Computed values

Within r²SCAN, TaRh<sub>6</sub>Zn<sub>5</sub> (Cmmm) is found to have a reflectance at 450 nm of 52 %, a reflectance at 550 nm of 50 %, a reflectance at 633 nm of 51 % and a reflectance at 650 nm of 52 %. Within r²SCAN, LaCeHgO<sub>2</sub> (I4mm) is found to have a reflectance at 450 nm of 25 %, a reflectance at 550 nm of 24 %, a reflectance at 633 nm of 30 % and a reflectance at 650 nm of 31 %. SrAg<sub>2</sub>In (P6<sub>3</sub>/mmc) was studied in r²SCAN, where its reflectance at 450 nm equals 53 %, its reflectance at 550 nm equals 48 %, its reflectance at 633 nm equals 54 % and its reflectance at 650 nm equals 60 %. Ta<sub>6</sub>AlSn (Pm-3) was studied in r²SCAN, where its reflectance at 450 nm equals 54 %, its reflectance at 550 nm equals 58 %, its reflectance at 633 nm equals 56 % and its reflectance at 650 nm equals 56 %. PtAg (Pmmn) was studied in r²SCAN, where its reflectance at 450 nm equals 52 %, its reflectance at 550 nm equals 61 %, its reflectance at 633 nm equals 66 % and its reflectance at 650 nm equals 67 %. Within r²SCAN, Au<sub>8</sub>Sb (I4/mmm) is found to have a reflectance at 450 nm of 57 %, a reflectance at 550 nm of 69 %, a reflectance at 633 nm of 76 % and a reflectance at 650 nm of 76 %. Th<sub>8</sub>In (I4/mmm) was studied in r²SCAN, where its reflectance at 450 nm equals 78 %, its reflectance at 550 nm equals 77 %, its reflectance at 633 nm equals 77 % and its reflectance at 650 nm equals 77 %. La<sub>2</sub>Rh<sub>3</sub>ZnGa<sub>4</sub> (P-4m2) was studied in r²SCAN, where its reflectance at 450 nm equals 55 %, its reflectance at 550 nm equals 59 %, its reflectance at 633 nm equals 57 % and its reflectance at 650 nm equals 57 %. Within r²SCAN, V<sub>8</sub>Pt (I4/mmm) is found to have a reflectance at 450 nm of 54 %, a reflectance at 550 nm of 55 %, a reflectance at 633 nm of 61 % and a reflectance at 650 nm of 62 %. Within r²SCAN, MoPd4Pt5 (P4/mmm) is found to have a reflectance at 450 nm of 68 %, a reflectance at 550 nm of 73 %, a reflectance at 633 nm of 75 % and a reflectance at 650 nm of 76 %. Sr2Cu2Ga3 (C2/m) was studied in r²SCAN, where its reflectance at 450 nm equals 43 %, its reflectance at 550 nm equals 57 %, its reflectance at 633 nm equals 61 % and its reflectance at 650 nm equals 61 %. Within r²SCAN, MgRh<sub>3</sub>Zn<sub>4</sub> (P4/mmm) is found to have a reflectance at 450 nm of 51 %, a reflectance at 550 nm of 57 %, a reflectance at 633 nm of 61 % and a reflectance at 650 nm of 60 %. Nb4NiRh4 (I4/mmm) was studied in r²SCAN, where its reflectance at 450 nm equals 62 %, its reflectance at 550 nm equals 61 %, its reflectance at 633 nm equals 60 % and its reflectance at 650 nm equals 60 %. Within r²SCAN, PdIr<sub>5</sub>S<sub>8</sub> (F-43m) is found to have a reflectance at 450 nm of 41 %, a reflectance at 550 nm of 38 %, a reflectance at 633 nm of 34 % and a reflectance at 650 nm of 33 %. Within r²SCAN, Ru2CeB2 (Fddd) is found to have a reflectance at 450 nm of 51 %, a reflectance at 550 nm of 51 %, a reflectance at 633 nm of 53 % and a reflectance at 650 nm of 53 %. VW<sub>2</sub>Mo<sub>3</sub> (Cmmm) was studied in r²SCAN, where its reflectance at 450 nm equals 58 %, its reflectance at 550 nm equals 56 %, its reflectance at 633 nm equals 59 % and its reflectance at 650 nm equals 60 %. Within r²SCAN, La<sub>2</sub>ZnIn (P4/mmm) is found to have a reflectance at 450 nm of 56 %, a reflectance at 550 nm of 62 %, a reflectance at 633 nm of 56 % and a reflectance at 650 nm of 56 %. RuRhZnSi (F-43m) was studied in r²SCAN, where its reflectance at 450 nm equals 46 %, its reflectance at 550 nm equals 45 %, its reflectance at 633 nm equals 41 % and its reflectance at 650 nm equals 41 %. Within r²SCAN, TaAu<sub>5</sub> (P4/mmm) is found to have a reflectance at 450 nm of 47 %, a reflectance at 550 nm of 58 %, a reflectance at 633 nm of 72 % and a reflectance at 650 nm of 73 %. KCaReH9 (Pnma) was studied in r²SCAN, where its reflectance at 450 nm equals 11 %, its reflectance at 550 nm equals 15 %, its reflectance at 633 nm equals 28 % and its reflectance at 650 nm equals 28 %. Within r²SCAN, Mg<sub>2</sub>Ag<sub>5</sub>In<sub>5</sub> (Pmmm) is found to have a reflectance at 450 nm of 79 %, a reflectance at 550 nm of 80 %, a reflectance at 633 nm of 76 % and a reflectance at 650 nm of 76 %. Within r²SCAN, Cu<sub>2</sub>Au<sub>6</sub>Zn (C2/m) is found to have a reflectance at 450 nm of 49 %, a reflectance at 550 nm of 65 %, a reflectance at 633 nm of 81 % and a reflectance at 650 nm of 84 %. Within r²SCAN, Ca<sub>3</sub>Rh<sub>2</sub>As<sub>3</sub> (Cmcm) is found to have a reflectance at 450 nm of 31 %, a reflectance at 550 nm of 43 %, a reflectance at 633 nm of 47 % and a reflectance at 650 nm of 47 %. Within r²SCAN, Sr<sub>2</sub>PdZn<sub>4</sub>Ge<sub>3</sub> (P-4m2) is found to have a reflectance at 450 nm of 58 %, a reflectance at 550 nm of 52 %, a reflectance at 633 nm of 49 % and a reflectance at 650 nm of 47 %. Within r²SCAN, MgNi5Ga4 (P4/mmm) is found to have a reflectance at 450 nm of 41 %, a reflectance at 550 nm of 44 %, a reflectance at 633 nm of 42 % and a reflectance at 650 nm of 44 %. Within r²SCAN, TaIr3 (P63/mmc) is found to have a reflectance at 450 nm of 54 %, a reflectance at 550 nm of 53 %, a reflectance at 633 nm of 52 % and a reflectance at 650 nm of 51 %. Within r²SCAN, Sr<sub>2</sub>Ir<sub>3</sub>ZnSi<sub>4</sub> (P-4m2) is found to have a reflectance at 450 nm of 48 %, a reflectance at 550 nm of 51 %, a reflectance at 633 nm of 68 % and a reflectance at 650 nm of 69 %. MoIr<sub>3</sub> (Pmmn) was studied in r²SCAN, where its reflectance at 450 nm equals 65 %, its reflectance at 550 nm equals 63 %, its reflectance at 633 nm equals 62 % and its reflectance at 650 nm equals 63 %. Within r²SCAN, CaCrNiP<sub>2</sub> (I-4m2) is found to have a reflectance at 450 nm of 38 %, a reflectance at 550 nm of 44 %, a reflectance at 633 nm of 43 % and a reflectance at 650 nm of 44 %. Within r²SCAN, CrMnRu (Imma) is found to have a reflectance at 450 nm of 64 %, a reflectance at 550 nm of 64 %, a reflectance at 633 nm of 67 % and a reflectance at 650 nm of 68 %. Within r²SCAN, Ru2MnAl (Fm-3m) is found to have a reflectance at 450 nm of 57 %, a reflectance at 550 nm of 56 %, a reflectance at 633 nm of 59 % and a reflectance at 650 nm of 59 %. Within r²SCAN, ScTi<sub>2</sub>Ru<sub>3</sub> (P4/mmm) is found to have a reflectance at 450 nm of 59 %, a reflectance at 550 nm of 54 %, a reflectance at 633 nm of 59 % and a reflectance at 650 nm of 59 %.